| Formula | Case | Functional | Remark | Initial-state contribution to the Ga 1s binding energy shift from the average over Ga atoms in the defect-free film [eV] | ΔEB(Ga 1s, initial state) with respect to the same site in the defect-free cell [eV] |
|---|---|---|---|---|---|
| low-density a-InGaZnO4 model with ρ = 4.75 g·cm⁻³ | Ga atom (bonded to 4 O; 3.18 Å from the defect) at an O vacancy holding one H (charge +1; as H on metal; the missing O was bonded to 1 In, 1 Ga and 1 Zn; nearest metals Zn at 1.8 Å, Ga at 2.2 Å, In at 2.2 Å, Ga at 3.2 Å and Zn at 3.7 Å) | r2SCAN | not checked against measurements; a learned potential made the glass; without the cell's charged background, about 0.2 eV higher per unit of positive charge; with the core hole its sign may differ | 0.52 | 0.35 |